First-principles data

crystal  system  theory  remark  result
Ti at the coherent interface of Rh(111) with Ru(0001)  one solute atom per 0.75 nm², matched at 1:1 surface cells, rotated by 0°, Ru strained by -0.6% and -0.6%  RPBE  not checked against measurements; an idealized interface, with no sites tried inside the Ru  segregation energy from a substitutional site in bulk Rh (negative if bound) (most stable site) 0.12 eV
Mg at the Σ9 (221)[1-10] symmetric tilt grain boundary in fcc Rh  substituting for Rh 0.6 Å from the boundary plane, one solute atom per 0.87 nm²  DFT (r2SCAN)  this method missed its lab check  segregation energy from a substitutional site in bulk Rh (negative if bound) 0.19 eV